DFT results

Compound & Symmetry & System & lab value & Theory & Calculated energy band gap [eV] \\
\hline
S1 Zn1 & P3m1 & at 4 GPa & S1 Zn1 (phase not stated) at ambient pressure: band gap 3.6 eV (300 K) & r2SCAN meta-GGA & 2.92 \\